At the rev-vdW-DF2 level, an ordered monolayer of the alcohol C18H38O (R-OH → RO* + H*, R = octadecyl, H* on a surface anion) on bare rutile GeO2(110) (2.8 molecules per nm², 1 per cell) (remark: not checked against measurements; sensitive to the slab's thickness) shows a ΔE_rxn per molecule (vs uncoated surface + gas, negative if favourable) of -2.93 eV and an areal reaction energy ΔE/A (uncoated surface and gas as reference, ΔE < 0 favorable) of -8.2 eV/nm².

According to r²SCAN+rVV10, the reaction O-H* + W(NtBu)2(NMe2)2 → O-W(NtBu)2(NMe2)* + HNMe2 (first ligand exchange) on amorphous InGaZnO4 with 6.9 OH per nm² (1.16 nm² cell) (remark: crowded by its periodic images; one patch of a glass that a learned potential made; charges from the smooth valence density) has a QTAIM charge on the reacting W atom at the transition state of 2.49 e and a QTAIM charge on the reacting N atom at the transition state of -1.23 e.

At the r²SCAN level, perfect-lattice bcc Mo (minimal cell that admits no slip, under tension along the (431) plane normal at 0 K, no transverse strain or shear, positive stress means tension) shows a normal stress σ at a strain of 31.5% of 44.9 GPa, a normal stress σ at a strain of 33% of 44.8 GPa, a normal stress σ at a strain of 36% of 44.3 GPa and a normal stress σ at a strain of 39% of 43.5 GPa.

According to r²SCAN+rVV10, the etch step (*O)3Si(OH) + HF(g) + H2O(g) → (*O)2SiF(OH) + *OH + H2O(g) (HF breaking the Si-O back bond, with H2O as the proton's relay) on amorphous SiO₂ carrying 2.1 O-bound trimethylsilyl groups and 2.1 OH on each square nanometer (reacting Si initially has O nearest neighbors at 1.60, 1.61, 1.62 and 1.65 Å and loses its bond to the one at 1.61 Å, 1.45 nm² cell) (remark: one patch of a glass that a learned potential made; one site of one small amorphous model) has an equilibrium length of the product's new Si-F bond of 1.60 angstrom and an equilibrium length of the product's new O-H bond of 0.96 angstrom.

According to binary-encounter-Bethe (BEB) theory on Hartree-Fock orbitals with an ωB97M-V threshold, gaseous SbO(OH)2 (name: dihydroxooxoantimony) (remark: not checked against measurements) has a k_ion (Maxwellian electrons, k_BT = 2 eV) of 1e-16 m³/s.

At the r²SCAN level, the C_2O≡Si• center near the SiO₂/3C-SiC(001) interface (0.8 Å into the 3C-SiC from interface 1, total charge +1, reaction: Si-H + H in a bond of the channel → bare Si + H2) (remark: one path at one site in one model; the bonds that change differ from those named; the same calculation in HSE06 missed its lab check) shows an energy of the initial state relative to the neutral dangling bond alone, H2 in the gas and a hole at the valence edge of 3C-SiC of -1.32 eV and an energy of the final state relative to the neutral dangling bond alone, H2 in the gas and a hole at the valence edge of 3C-SiC of -1.27 eV.

At the B3LYP-D4/C-PCM level, the H₃O⁺ acid-hydrolysis intermediate of SiF₃-OSi(OH)₃ (SiO₂ cluster) on the path to aqueous Si-O bond cleavage (no further explicit waters, etchant at 1 mol/L, associative path; at this point: adduct) shows an internuclear distance of the scissile Si–O bond to the leaving group of 1.833 angstrom.

According to HSE06, a Zr-on-Al substitution next to the H interstitial (Zr_Al–Hᵢ) in alpha-aluminium oxide (charge -2, spin 1, about C3 symmetry, nucleus: O with 3 Al at 1.79 to 1.88 Å and 1 Zr at 2.15 Å, 2.15 Å from the atom with the most spin, mean of 3 alike) has an isotropic part of the ¹⁷O hyperfine tensor of 1.46 MHz, an A_dip(¹⁷O) (A∥ = A_iso + 2A_dip) of 2.42 MHz, a ¹⁷O quadrupole coupling constant of 2.62 MHz, an EFG asymmetry (V_xx − V_yy)/V_zz of 0.73, a net unpaired spin inside the atomic Voronoi polyhedron of 0.095 electrons and a p contribution to the site's PAW-sphere spin magnetisation of 0.022 electrons.

According to r²SCAN+rVV10//rev-vdW-DF2, the surface reaction (CH₃)₂NNH₂(ads) → N(CH₃)₂(ads) + NH₂(ads) on PF₃-covered Ru(0001) (2.9 PF₃ per nm²) (in-plane cell area 1.02 nm²) (remark: the same calculation in rev-vdW-DF2 missed its lab check on clean surfaces' barriers; any barrier to entering the layer is left out) has an apparent activation energy relative to the gas-phase reactant of -1.78 eV.

According to harmonic transition-state theory on rev-vdW-DF2, the carbon-depositing step CH₃C(C)(O)O* → CH₃C(O)O* + C* on the (100) face of iridium (remark: this method missed its lab check on barriers) has a 200 °C forward rate constant, log10(k/s⁻¹) of 9.4, a 300 °C forward rate constant, log10(k/s⁻¹) of 10.1, a 400 °C forward rate constant, log10(k/s⁻¹) of 10.6 and a log10 of the reverse rate coefficient in s⁻¹ per surface site at 300 °C, for unit coverages of the reacting species of -4.4.

At the RPBE level, vacancy-mediated Au diffusion on the Nb sublattice in cubic Nb (niobium metal) (space group Im3̄m, No. 229) (path: the lowest for long-range travel) (remark: an unconfirmed saddle) shows a diffusion barrier of 0.93 eV.

According to HSE06 on r²SCAN geometries, an In atom (bonded to 6 O; 3.80 Å from the defect) at interstitial H (charge -1; as a hydroxyl; nearest metals Zn at 2.5 Å, Ga at 2.7 Å, In at 2.7 Å, Zn at 2.7 Å and In at 2.9 Å) in In-Ga-Zn oxide (amorphous, 3:1:1 metal atomic ratio) (remark: such values missed their lab check, which had only other elements; a learned potential made the glass; it may ionize in a larger cell; metals trap two of the electrons, and in HSE06 such forms are almost never as stable as charge +1) has a C_Q(¹¹⁵In) of -316 MHz.

At the HSE06 level, a Ga vacancy near the interface of SiO2 on the polar faces of GaN (3.9 Å into the GaN from interface 2, the N face, (000-1), of GaN against SiO2, at a site bonded to 4 N) (remark: one site in one model) shows a net spin moment of the cell at charge -1 of 2 μ_B, a shortest N-N distance across the vacancy in charge state -1 of 3.45 angstrom and a largest atomic Hirshfeld spin population, on N, charge state -1 of 0.76 μ_B.

According to r²SCAN+rVV10 on rescaled r²SCAN geometries, Cl bound to the Al vacancy in hexagonal AlTa₂C (space group P6₃/mmc, No. 194) (Cl coordinated by 3 Ta) (remark: not checked against measurements) has a binding energy of interstitial chlorine to the vacancy excluding ZPE (positive for attraction) of 2.40 eV and a trapping energy of interstitial chlorine at the vacancy (positive if trapping is favourable, including r2SCAN zero-point energy) of 2.40 eV.

According to binary-encounter-Bethe (BEB) theory on G0W0 levels//ωB97X-D3(BJ), gaseous ZrHCl3 (name: trichlorohydridozirconium) (remark: not checked against measurements) has a maximum total ionisation cross section by electron impact of 14.7 Å² and an electron energy E_max at peak ionization cross section of 69 eV.

At the PBEsol ΔSCF on r²SCAN geometries level, a N-on-O substitution next to a Sc monovacancy (NO–VSc) in C-type scandium(III) oxide (charge +2, on the Sc site with 6 O at 2.08 to 2.16 Å, atom: O with 1 N at 1.27 Å and 3 Sc at 2.33 to 2.53 Å, 1.3 Å from the defect) (remark: such values missed their lab check; less sure, as charge may have moved towards the hole) shows an O 1s core-level shift relative to the perfect crystal of 3.97 eV.

At the HSE06 level, a V_O–H pair near the monoclinic HfO₂(001)/amorphous SiO₂ heterointerface (d = 0.8 Å from interface 2 into m-HfO₂) (remark: one site in one model) shows a net spin moment of the cell at charge -1 of 0.00 μ_B, a closest-neighbor bond length of the H atom, to Hf, charge state -1 of 1.913 angstrom and a q_IAO(H), charge state -1 of -0.29 e.

At the ωB97X-D3(BJ) level, the gas-phase ligand-exchange reaction WH₃F₃ + BH₃ → WH₄F₂ + BH₂F shows a molar reaction entropy Δ_rS at T = 298 K and p = 1 bar of 6.3 J/(mol K) and a ΔZPE_rxn of 8.5 kJ mol⁻¹.

According to HSE06 (partly with r²SCAN force constants) + T-matrix and Boltzmann transport, the P interstitial (Pᵢ) in zinc blende aluminum arsenide (BTE-RTA, T = 300 K, q = -1, n_def = 1e20 cm⁻³, carrier-phonon scattering not included) (remark: the same calculation in r2SCAN missed its lab check on dopants that give free carriers; the defect's scattering is probably a little low; from a small supercell, whose images affect the defect strongly) has a phonon frequency at 50% thermal conductivity accumulation of 1.6 THz and a cutoff phonon mean free path for 50% accumulation of κ_lat of 140 nm.

At the HSE06 on r²SCAN+rVV10 geometries level, rock salt AlN with Mg on 12.5% of the cation sites and Zr on 12.5% of the cation sites (stress-free, one quasi-random Al36Mg6Zr6N48 cell) (remark: the same calculation in r2SCAN+rVV10 missed its lab check) shows a ΔE relative to wurtzite of 149.4 meV per formula unit.

At the r²SCAN level, Zn₂SnO₄ (P₄₁₂₂):Cl_O 3.12%, 1.5×10²¹ cm⁻³ (neutral dopants in a periodic cell, adjacent to 3 Zn and 1 Sn, pure-host r2SCAN lattice, point group 1 at the site, spin-orbit coupling excluded) (remark: not checked against measurements) shows a doping-induced valence band edge shift (aligned at the host cores) of -0.057 eV, a spectral weight P_Km(k) of the valence band edge state of 94 %, a fraction of the valence band edge state on chlorine of 0.6 %, a CBM energy of the doped crystal relative to the pristine CBM, after alignment at the host cores of -0.014 eV, a conduction-band-edge spectral weight after doping of 98 % and a Cl share of the CB edge of 1.6 %.

At the r²SCAN level, migration of the Ti interstitial in orthorhombic Mo₂C (dimolybdenum carbide) (space group Pbcn, No. 60) (cell edges ordered a < c < b) (remark: not checked against measurements) shows a migration energy along [001] of 1.02 eV, a barrier to long-range 3D migration of 1.16 eV and a dissolution energy of Ti at the rate-limiting saddle point (reference: bulk titanium) of 5.14 eV.

At the LC-ωPBE-D3(BJ)/SMD//B3LYP-D4 level, the H₂PO₄⁻-induced splitting of the Si–N bond of the water-solvated silicon nitride cluster Si(OH)₂F-NHSiH₃ (associative pathway, 3 additional explicit waters, etchant concentration 1 mol/L) (remark: this method missed its lab check; the change with temperature is unreliable; ωB97M-V's Si-N barriers are far below those from measured etch rates) shows a base-10 logarithm of the per-bond Eyring rate in s⁻¹ at 80 °C and an etchant concentration of 1 mol L⁻¹ of 6.8 and a base-10 logarithm of the per-bond Eyring rate in s⁻¹ at 160 °C and an etchant concentration of 1 mol L⁻¹ of 5.9.

At the r²SCAN with a full core hole level, an O atom (neighbours Ga at 1.82 Å (which has 4 O), Zn at 1.88 Å (4 O), Zn at 1.97 Å (4 O)) in amorphous Ga-Zn-O with Ga:Zn = 2:1 (quenched sample no. 1, free of defects, convolved with a 1 eV broadening function, energies calibrated on the observed peak of ZnO) (remark: not checked against measurements; a learned potential made the glass) shows an absolute height of the 1st of 3 peaks in the oxygen K-edge absorption spectrum of 1.01 Mb, a cross section at the 2nd of 3 maxima in the O K-edge NEXAFS of 0.77 Mb and an O K-edge XANES intensity at the top of peak 3 of 3 (as a cross section) of 0.51 Mb.